Simulation summary

Formula  System  Functional  Remark  Lower limit of log10 of the uptake rate on NH-covered TiN over that on HfO2 (150 °C)  Lower limit of log10 of the uptake rate on NH-covered TiN over that on HfO2 (250 °C)  Upper limit of log10 of the uptake rate on NH-covered TiN over that on HfO2 (150 °C)  Upper limit of log10 of the uptake rate on NH-covered TiN over that on HfO2 (250 °C)
TiN(111), with a full layer of NH in the places of the next N versus amorphous HfO2 with 6.7 OH per nm²  initial uptake of tetrakis(dimethylamido)hafnium after the inhibitor (dimethylamino)trimethylsilane (100 Pa; a full layer wherever it stays), precursor partial pressure 10 Pa  transition-state theory on r2SCAN+rVV10 (no better than guessing on published processes)  this method missed its lab check on sticking probabilities; first steps on ideal surfaces, not a film's selectivity; one patch of a glass that a learned potential made; the limits are for a further step that takes 1 s or no time; this approach missed its lab check on selectivity; uptake on HfO2 is rough  -2.5  -1.5  10.5  9.1